Task: estimate the scalar-relativistic LDA result for a pair of neutral Ni and Pb atoms in vacuum (ΔE = E_pair − ΣE_atom, lowest electronic state identified) (remark: not checked against measurements).
Answer: interaction energy ΔE_int at 0.8 Å 487.1 eV and interaction energy ΔE_int at 0.9 Å 299.7 eV

Q: What does RPBE//rev-vdW-DF2 give for ScI2 adsorbed on the (010) surface of ScSi with mixed Sc/Si termination (lattice parameters c < a < b) (remark: the same calculation in rev-vdW-DF2 missed its lab check)?
A: The formation energy w.r.t. Sc(s) + HI(g) + H2(g) is -4.38 eV.